First-principles data

DFT (r2SCAN) run on amorphous oxide of In and Zn in the atomic ratio 1:5, Zn atom (with a share of the trapped electrons; neighbours O at 1.94, 1.97 and 2.01 Å; nearest metal In at 2.50 Å; 3.86 Å from the defect) at interstitial H (charge -1; as a hydroxyl; nearest metals Zn at 2.5 Å, Zn at 2.6 Å, Zn at 2.6 Å, Zn at 2.7 Å and In at 2.7 Å) (remark: not checked against measurements; a learned potential made the glass; it may ionize in a larger cell; metals trap two of the electrons, and in HSE06 such forms are almost never as stable as charge +1; includes a lasting rearrangement of the glass; without the cell's charged background, about 0.2 eV higher per unit of positive charge; with the core hole its sign may differ) finished: initial-state Zn 1s binding energy relative to the average for zinc in the defect-free film = 0.60 eV, initial-state Zn 1s core-level shift (CLS) from the same atom's binding energy in the pristine structure = 0.11 eV
DFT (r2SCAN) run on amorphous In-Ga-Zn-O (In:Ga:Zn = 5:1:3), Zn atom (neighbours O at 1.94, 1.94 and 1.98 Å; H at 1.62 Å; nearest metal Zn at 2.85 Å; 1.62 Å from the defect) at an O vacancy holding one H (charge -1; as H on metal; the missing O was bonded to 2 In and 2 Zn; nearest metals In at 1.7 Å, In at 2.0 Å, Zn at 2.3 Å, Zn at 2.9 Å and Ga at 3.6 Å) (remark: not checked against measurements; a learned potential made the glass; it may ionize in a larger cell; metals trap two of the electrons, and in HSE06 such forms are almost never as stable as charge +1; without the cell's charged background, about 0.2 eV higher per unit of positive charge; with the core hole its sign may differ) finished: initial-state Zn 1s binding energy relative to the average for zinc in the defect-free film = 0.55 eV, initial-state Zn 1s core-level shift (CLS) from the same atom's binding energy in the pristine structure = 0.68 eV
DFT (r2SCAN) run on amorphous In-Ga-Zn-O (In:Ga:Zn = 2:1:1), Zn atom (bonded to 3 O and 1 H; to 4 O without the defect; 1.99 Å from the defect) at an O vacancy holding two H (charge +2; as one H on metal and a hydroxyl; the missing O was bonded to 1 In, 2 Ga and 1 Zn; nearest metals Ga at 1.7 Å, Zn at 2.0 Å, In at 2.2 Å, Ga at 2.9 Å and In at 3.8 Å) (remark: not checked against measurements; a learned potential made the glass; without the cell's charged background, about 0.2 eV higher per unit of positive charge; with the core hole its sign may differ) finished: initial-state Zn 1s binding energy relative to the average for zinc in the defect-free film = 0.94 eV, initial-state Zn 1s core-level shift (CLS) from the same atom's binding energy in the pristine structure = 0.61 eV
DFT (r2SCAN) run on amorphous oxide of Ga and Zn in the atomic ratio 5:1, Zn atom (bonded to 4 O and 1 H; to 5 O without the defect; 2.23 Å from the defect) at interstitial H (charge -1; as H on metal; nearest metals Ga at 1.6 Å, Zn at 2.2 Å, Zn at 2.8 Å, Ga at 2.9 Å and Ga at 3.0 Å) (remark: not checked against measurements; a learned potential made the glass; usually not the lowest form at this charge; without the cell's charged background, about 0.2 eV higher per unit of positive charge; with the core hole its sign may differ) finished: initial-state Zn 1s binding energy relative to the average for zinc in the defect-free film = 0.25 eV, initial-state Zn 1s core-level shift (CLS) from the same atom's binding energy in the pristine structure = 0.38 eV
DFT (r2SCAN) run on amorphous Ga-Zn oxide (Ga:Zn = 1:2), Zn atom (neighbours O at 1.92, 1.97, 1.97 and 2.12 Å; nearest metal Ga at 2.79 Å), defect-free, quenched sample 6 (remark: not checked against measurements; a learned potential made the glass) finished: initial-state Zn 1s binding energy relative to the average for zinc in the defect-free film = -0.03 eV
DFT (r2SCAN) run on amorphous In-Ga-Zn-O (In:Ga:Zn = 1:2:1), Zn atom (bonded to 4 O; 3.38 Å from the defect) at an O vacancy holding two H (charge 0; as two H on metals; the missing O was bonded to 1 In, 1 Ga and 1 Zn; nearest metals Zn at 1.8 Å, Ga at 2.1 Å, In at 2.6 Å, Ga at 3.1 Å and Ga at 3.2 Å) (remark: not checked against measurements; a learned potential made the glass; with the core hole its sign may differ) finished: initial-state Zn 1s binding energy relative to the average for zinc in the defect-free film = 0.46 eV, initial-state Zn 1s core-level shift (CLS) from the same atom's binding energy in the pristine structure = 0.14 eV
DFT (r2SCAN) run on amorphous In-Zn oxide (In:Zn = 2:1), Zn atom (bonded to 4 O; 3.78 Å from the defect) (the higher in shift of 2 such) at an O vacancy (charge +2; the missing O was bonded to 3 In; nearest metals In at 2.0 Å, In at 2.3 Å, Zn at 3.3 Å, In at 3.3 Å and In at 3.6 Å) (remark: not checked against measurements; a learned potential made the glass; the structure isn't a minimum in HSE06; includes a lasting rearrangement of the glass; without the cell's charged background, about 0.2 eV higher per unit of positive charge; with the core hole its sign may differ) finished: initial-state Zn 1s binding energy relative to the average for zinc in the defect-free film = 0.26 eV, initial-state Zn 1s core-level shift (CLS) from the same atom's binding energy in the pristine structure = -0.01 eV
DFT (r2SCAN) run on amorphous In-Ga-Zn-O (In:Ga:Zn = 2:1:2), Zn atom (bonded to 4 O; 3.55 Å from the defect) at an O vacancy (charge 0; the missing O was bonded to 3 In and 1 Zn; nearest metals In at 1.7 Å, Zn at 1.8 Å, In at 2.1 Å, In at 2.6 Å and Zn at 3.5 Å) (remark: not checked against measurements; a learned potential made the glass; with the core hole its sign may differ) finished: initial-state Zn 1s binding energy relative to the average for zinc in the defect-free film = 0.38 eV, initial-state Zn 1s core-level shift (CLS) from the same atom's binding energy in the pristine structure = 0.34 eV